First-principles data

r2SCAN+rVV10 gives a slab model of the cubic HfO$_{2}$ (111) surface (Fm-3m, free-standing, 5 cation layers) (with 2 NH in place of 2 O per face in a 44 Å² surface unit cell) (remark: not checked against measurements) a polymorph energy of the bulk from which the slab was cut, measured from the monoclinic (P21/c) bulk of 203.1 meV per cation.

r2SCAN+rVV10 gives a freestanding (101)-oriented Hf$_{0.5}$Zr$_{0.5}$O$_{2}$ thin film 8 cation layers thick, cut from the ferroelectric orthorhombic Pca2_1 phase (spontaneous polarization along c, Hf/Zr/Hf/Zr plane sequence, top and bottom surfaces each with 1 HF added per 37 Å²) (remark: not checked against measurements) a polymorph energy of the bulk from which the slab was cut, measured from the monoclinic (P21/c) bulk of 38.7 meV per cation.